Calculations on elpasolite Cs2LiLaCl6 with DFT (PBEsol) yield a calculated minimum direct band gap of 4.828 eV.